Calculated properties

Q: What does r2SCAN give for an O atom (bonded to 1 In, 1 Ga and 1 Zn; 3.26 Å from the defect) at interstitial H (charge -1; as H on metal; nearest metals Zn at 1.7 Å, In at 1.8 Å, Ga at 3.0 Å, Zn at 3.0 Å and Ga at 3.5 Å) in a-InGaZnO₄ (cooling rate 270 K/ps) (remark: such values missed their lab check; a learned potential made the glass; usually not the lowest form at this charge)?
A: The ¹⁷O quadrupole coupling constant (C_Q) is 5.60 MHz and the quadrupolar asymmetry parameter ηQ is 0.55.

Task: estimate the HSE06 on r2SCAN geometries result for an O atom (bonded to 3 Ga; 2.79 Å from the defect) at an O vacancy (charge +2; the missing O was bonded to 3 Ga; nearest metals Ga at 2.6 Å, Ga at 2.8 Å, Ga at 2.8 Å, Ga at 3.0 Å and Ga at 3.2 Å) in Ga₂O₃ in the amorphous state (remark: such values missed their lab check; a learned potential made the glass).
Answer: ¹⁷O quadrupole coupling constant (C_Q) 5.66 MHz

Task: estimate the HSE06 on r2SCAN geometries result for an O atom (bonded to 1 In and 3 Zn; 3.42 Å from the defect) at an O vacancy (charge +2; the missing O was bonded to 1 Ga and 3 Zn; nearest metals Ga at 2.1 Å, Zn at 2.4 Å, Zn at 2.4 Å, Zn at 2.6 Å and Zn at 2.9 Å) in amorphous 1:3:6 indium-gallium-zinc oxide (remark: such values missed their lab check; a learned potential made the glass; includes a lasting rearrangement of the glass).
Answer: ¹⁷O quadrupole coupling constant (C_Q) -1.02 MHz

Q: What does r2SCAN give for an O atom (bonded to 3 In and 1 Ga; 2.99 Å from the defect) at an O vacancy (charge 0; the missing O was bonded to 3 In; nearest metals In at 1.8 Å, In at 1.8 Å, In at 2.1 Å, Ga at 3.6 Å and Zn at 3.7 Å) in amorphous 3:1:2 indium-gallium-zinc oxide (remark: such values missed their lab check; a learned potential made the glass)?
A: The ¹⁷O quadrupole coupling constant (C_Q) is 1.51 MHz and the quadrupolar asymmetry parameter ηQ is 0.79.

Q: What does LAK on r2SCAN geometries give for an O atom (bonded to 2 In and 1 Ga; 3.27 Å from the defect) at interstitial H (charge -1; as a hydroxyl; nearest metals Ga at 2.5 Å, Ga at 2.5 Å, In at 2.5 Å, In at 2.6 Å and In at 2.7 Å) in amorphous In-Ga oxide (In:Ga = 3:1) (remark: such values missed their lab check; a learned potential made the glass; metals trap two of the electrons, and in HSE06 such forms are almost never as stable as charge +1)?
A: The ¹⁷O quadrupole coupling constant (C_Q) is 3.69 MHz.

Q: What does HSE06 on r2SCAN geometries give for an O atom (bonded to 1 In and 2 Ga at 1.85 to 2.14 Å) in amorphous In-Ga-Zn oxide (In:Ga:Zn = 2:1:1) (defect-free, quenched sample 6) (remark: such values missed their lab check; a learned potential made the glass)?
A: The ¹⁷O quadrupole coupling constant (C_Q) is 5.25 MHz.

Task: estimate the LAK on r2SCAN geometries result for an O atom (bonded to 3 In at 2.07 to 2.17 Å) in amorphous 10:1:1 indium-gallium-zinc oxide (no defects, quench #3) (remark: such values missed their lab check; a learned potential made the glass).
Answer: ¹⁷O quadrupole coupling constant (C_Q) 5.95 MHz

Q: What does r2SCAN give for an O atom (bonded to 1 In and 2 Ga; 3.38 Å from the defect) at interstitial H (charge +1; as a hydroxyl; nearest metals Zn at 2.4 Å, In at 2.5 Å, In at 2.8 Å, Ga at 2.9 Å and Zn at 2.9 Å) in amorphous 1:3:2 indium-gallium-zinc oxide (remark: such values missed their lab check; a learned potential made the glass)?
A: The ¹⁷O quadrupole coupling constant (C_Q) is -2.87 MHz and the quadrupolar asymmetry parameter ηQ is 0.73.

Task: estimate the r2SCAN result for an O atom (bonded to 1 In and 3 Zn at 1.99 to 2.11 Å) in a-InZnO (In:Zn = 1:3) (no defects, quench #2) (remark: such values missed their lab check; a learned potential made the glass).
Answer: ¹⁷O quadrupole coupling constant (C_Q) 1.54 MHz and quadrupolar asymmetry parameter ηQ 0.55

Q: What does LAK on r2SCAN geometries give for an O atom (bonded to 1 In, 1 Ga and 2 Zn; 2.82 Å from the defect) at an O vacancy (charge +2; the missing O was bonded to 1 In, 1 Ga and 1 Zn; nearest metals In at 2.2 Å, Zn at 2.3 Å, Ga at 2.8 Å, Zn at 3.1 Å and Zn at 3.4 Å) in amorphous 1:1:4 indium-gallium-zinc oxide (remark: such values missed their lab check; a learned potential made the glass)?
A: The ¹⁷O quadrupole coupling constant (C_Q) is 3.07 MHz.

Task: estimate the HSE06 on r2SCAN geometries result for an O atom (bonded to 1 Ga and 2 Zn; 3.39 Å from the defect) at interstitial H (charge -1; as H on metal; nearest metals Zn at 1.7 Å, Ga at 1.7 Å, Ga at 3.1 Å, Ga at 3.4 Å and Zn at 3.5 Å) in amorphous 2:2:1 indium-gallium-zinc oxide (remark: such values missed their lab check; a learned potential made the glass; usually not the lowest form at this charge).
Answer: ¹⁷O quadrupole coupling constant (C_Q) 3.99 MHz

Task: estimate the LAK on r2SCAN geometries result for an O atom (bonded to 2 In and 1 Zn at 1.92 to 2.17 Å) in amorphous In-Ga-Zn oxide (In:Ga:Zn = 3:1:1) (defect-free, quenched sample 1) (remark: such values missed their lab check; a learned potential made the glass; the sign means little, as η is near 1).
Answer: ¹⁷O quadrupole coupling constant (C_Q) -2.45 MHz

Q: What does LAK on r2SCAN geometries give for an O atom (bonded to 3 Ga; 2.91 Å from the defect) at an O vacancy (charge 0; the missing O was bonded to 3 Ga; nearest metals Ga at 1.4 Å, Ga at 1.6 Å, Ga at 2.3 Å, Ga at 3.4 Å and Zn at 3.4 Å) in a-GaZnO (Ga:Zn = 2:1) (remark: such values missed their lab check; a learned potential made the glass)?
A: The ¹⁷O quadrupole coupling constant (C_Q) is 4.83 MHz.

Task: estimate the r2SCAN result for an O atom (bonded to 2 Ga and 1 Zn; 3.30 Å from the defect) at an O vacancy holding one H (charge +1; as H on metal; the missing O was bonded to 3 Ga; nearest metals Ga at 1.8 Å, Ga at 2.0 Å, Ga at 2.2 Å, Ga at 3.1 Å and Zn at 3.1 Å) in amorphous In-Ga-Zn oxide (In:Ga:Zn = 1:4:1) (remark: such values missed their lab check; a learned potential made the glass).
Answer: ¹⁷O quadrupole coupling constant (C_Q) 5.48 MHz and quadrupolar asymmetry parameter ηQ 0.57